formula; symmetry; theory; formation energy [eV/atom]
Pd2MgLu; No. 194; r²SCAN; -0.82
MoO2(TeO3); P21; r2SCAN+rVV10; -1.66